HSE06 ΔSCF on r2SCAN geometries predicts that the metal atom (of those within 4 Å) whose 1s level changes most at an O vacancy (charge +2) in amorphous InGaZnO4 of low density (4.75 g/cm³) (remark: not checked against measurements; a learned potential made the glass; without the cell's charged background, about 0.2 eV higher per unit of positive charge; some sites include a lasting rearrangement of the glass) has a Zn 2p XPS binding-energy shift from the element's average in the defect-free film (mean over 14 Zn-occupied sites) of 0.64 eV, a minimum Zn 2p core-level binding-energy shift over 14 Zn sites (relative to the Zn mean in the defect-free film) of -0.08 eV and a XPS binding-energy shift of Zn 2p from the zinc average in the defect-free film (highest value among 14 sites where the probed atom is Zn) of 1.71 eV. PBEsol ΔSCF on r2SCAN geometries gives a pair made of a Zn monovacancy and substitutional Cl on the S site in zinc-blende ZnS (F-43m, No. 216) (charge -1, atom: Zn with 3 S at 2.30 to 2.32 Å and 1 Cl at 2.44 Å, 2.4 Å from the defect) (remark: such values missed their lab check, which had only other elements) a ΔE$_B$(Zn 2p) relative to the perfect crystal of 0.00 eV. LAK ΔSCF on r2SCAN geometries predicts that a Zn atom (neighbours O at 1.87, 1.94, 1.95 and 2.41 Å; nearest metal Zn at 2.58 Å; 2.34 Å from the defect) at an O vacancy (charge +2; the missing O was bonded to 1 In and 3 Zn; nearest metals Zn at 2.2 Å, In at 2.3 Å, Zn at 2.3 Å, Zn at 2.5 Å and Zn at 3.3 Å) in amorphous ternary oxide containing indium and zinc in a mole ratio of 1 to 5 (remark: not checked against measurements; a learned potential made the glass; without the cell's charged background, about 0.2 eV higher per unit of positive charge) has a Zn 2p binding energy relative to the average for zinc in the defect-free film of 0.54 eV. r2SCAN ΔSCF predicts that a Zn atom (neighbours O at 1.94, 1.99 and 2.14 Å; H at 1.58 Å; nearest metal Zn at 2.77 Å; 1.58 Å from the defect) at an O vacancy with one H 3.7 Å away (charge -1; as H on metal; the missing O was bonded to 2 In and 2 Zn; the metals nearest to the vacant site are Zn at 1.8 Å, In at 2.0 Å, Zn at 2.3 Å, In at 2.7 Å and In at 3.4 Å) in a-InGaZnO (In:Ga:Zn = 5:1:6) (remark: not checked against measurements; a learned potential made the glass; it may ionize in a larger cell; metals trap two of the electrons, and in HSE06 such forms are almost never as stable as charge +1; without the cell's charged background, about 0.2 eV higher per unit of positive charge) has a Zn 2p binding energy relative to the average for zinc in the defect-free film of 0.08 eV. LAK ΔSCF on r2SCAN geometries predicts that a Zn atom (neighbours O at 1.91, 2.02 and 2.03 Å; H at 1.54 Å; nearest metal Ga at 3.04 Å; 1.54 Å from the defect) at an O vacancy with one H 3.3 Å away (charge -1; as H on metal; the missing O was bonded to 2 Ga and 1 Zn; the metals nearest to the vacant site are Ga at 1.6 Å, In at 2.0 Å, Ga at 2.2 Å, Zn at 3.3 Å and In at 3.7 Å) in a-InGaZnO (In:Ga:Zn = 10:1:1) (remark: not checked against measurements; a learned potential made the glass; it may ionize in a larger cell; metals trap two of the electrons, and in HSE06 such forms are almost never as stable as charge +1; includes a lasting rearrangement of the glass; without the cell's charged background, about 0.2 eV higher per unit of positive charge) has a Zn 2p binding energy relative to the average for zinc in the defect-free film of -0.19 eV. PBEsol ΔSCF on HSE06 geometries gives a Zn atom (bonded to 4 O at 1.93 to 2.15 Å; 3.7 Å from the defect's centre; 1.1 Å into the amorphous InGaZnO4 from the interface) at an O vacancy with added H (charge +3; 2.4 Å into the amorphous InGaZnO4 from the interface) in a stack of a-SiO$_2$/a-InGaZnO$_4$ stack (model 2) (remark: atoms' shifts narrowly missed their lab check; one small model of the interface; includes a wider rearrangement of the stack; an unsure alignment; atoms move off their sites; the passivant doesn't stay bonded at the defect) a ΔE$_B$(Zn 2p) referenced to the average line position inside the a-InGaZnO$_4$ layer without the defect of 0.43 eV, a Zn 2p initial-state shift with respect to the average binding energy in the interior of the amorphous InGaZnO$_4$ without the defect of 0.21 eV and a final-state contribution to the Zn 2p core-level shift relative to the mean line inside defect-free amorphous InGaZnO$_4$ of 0.22 eV. HSE06 ΔSCF on r2SCAN geometries predicts that a Zn atom (with a share of the trapped electrons; neighbours O at 2.03, 2.04 and 2.13 Å; nearest metal Zn at 2.61 Å; 2.01 Å from the defect) at an O vacancy holding one H (charge -1; as H on metal; the missing O was bonded to 4 Zn; nearest metals Zn at 1.9 Å, Zn at 2.0 Å, Zn at 2.1 Å, Zn at 2.2 Å and Zn at 3.4 Å) in amorphous ternary oxide containing gallium and zinc in a mole ratio of 1 to 5 (remark: not checked against measurements; a learned potential made the glass; it may ionize in a larger cell; metals trap two of the electrons, and in HSE06 such forms are almost never as stable as charge +1; without the cell's charged background, about 0.2 eV higher per unit of positive charge) has a Zn 2p binding energy relative to the average for zinc in the defect-free film of -0.50 eV. r2SCAN ΔSCF gives a metal with a share of the trapped electrons at interstitial H (charge -1; with two electrons trapped on metals) in a-InGaZnO (In:Ga:Zn = 5:1:3) (remark: not checked against measurements; a learned potential made the glass; without the cell's charged background, about 0.2 eV higher per unit of positive charge; most sites may ionize in a larger cell; most sites include a lasting rearrangement of the glass; most sites are probably less stable than at charge +1) a Zn 2p XPS binding-energy shift from the element's average in the defect-free film (mean over 7 Zn-occupied sites) of -0.02 eV, a minimum Zn 2p core-level binding-energy shift over 7 Zn sites (relative to the Zn mean in the defect-free film) of -0.09 eV and a XPS binding-energy shift of Zn 2p from the zinc average in the defect-free film (highest value among 7 sites where the probed atom is Zn) of 0.12 eV. LAK ΔSCF on r2SCAN geometries predicts that a Zn atom (neighbours O at 1.96, 1.99, 2.04 and 2.17 Å; nearest metal Zn at 3.00 Å; 2.27 Å from the defect) at interstitial H (charge +1; as a hydroxyl; nearest metals Zn at 2.3 Å, Zn at 2.5 Å, Ga at 2.6 Å, Zn at 2.8 Å and Zn at 2.9 Å) in amorphous ternary oxide containing gallium and zinc in a mole ratio of 1 to 2 (remark: not checked against measurements; a learned potential made the glass; without the cell's charged background, about 0.2 eV higher per unit of positive charge) has a Zn 2p binding energy relative to the average for zinc in the defect-free film of 0.18 eV. r2SCAN ΔSCF predicts that a Zn atom (neighbours O at 1.94, 1.99, 2.02 and 2.08 Å; nearest metal Ga at 3.08 Å; 3.8 Å from the defect) at an O vacancy (charge +2; the missing O was bonded to 1 In, 2 Ga and 1 Zn; nearest metals In at 2.0 Å, Ga at 2.0 Å, Zn at 2.2 Å, Ga at 2.4 Å and Ga at 3.4 Å) in a-InGaZnO (In:Ga:Zn = 2:3:1) (remark: not checked against measurements; a learned potential made the glass; includes a lasting rearrangement of the glass; without the cell's charged background, about 0.2 eV higher per unit of positive charge) has a Zn 2p binding energy relative to the average for zinc in the defect-free film of 0.15 eV. LAK ΔSCF on r2SCAN geometries predicts that a Zn atom (neighbours O at 1.90, 1.93 and 2.11 Å; H at 1.55 Å; nearest metal Zn at 2.55 Å; 1.55 Å from the defect) at an O vacancy with one H 3.5 Å away (charge -1; as H on metal; the missing O was bonded to 1 In and 3 Zn; the metals nearest to the vacant site are Zn at 1.5 Å, Zn at 2.0 Å, Zn at 2.1 Å, In at 2.1 Å and In at 3.5 Å) in amorphous ternary oxide containing indium and zinc in a mole ratio of 1 to 3 (remark: not checked against measurements; a learned potential made the glass; it may ionize in a larger cell; metals trap two of the electrons, and in HSE06 such forms are almost never as stable as charge +1; without the cell's charged background, about 0.2 eV higher per unit of positive charge) has a Zn 2p binding energy relative to the average for zinc in the defect-free film of 0.22 eV. LAK ΔSCF on r2SCAN geometries gives a Zn atom (with a share of the trapped electrons; neighbours O at 1.97, 2.11 and 2.30 Å; nearest metal Ga at 2.44 Å; 2.33 Å from the defect) at interstitial H (charge -1; as a hydroxyl; nearest metals Zn at 2.2 Å, Zn at 2.3 Å, Ga at 2.4 Å, Ga at 2.5 Å and Zn at 2.6 Å) in amorphous ternary oxide containing gallium and zinc in a mole ratio of 1 to 1 (remark: not checked against measurements; a learned potential made the glass; metals trap two of the electrons; includes a lasting rearrangement of the glass; without the cell's charged background, about 0.2 eV higher per unit of positive charge) a Zn 2p binding energy relative to the average for zinc in the defect-free film of 0.68 eV.